1. Sc₂MoGa₅ (I4mm, tetragonal), neutral molybdenum-site vacancy (V_Mo), 32 atoms/cell: LDA DOS near E_F (about ±0.4 eV) 0.447 states/eV per atom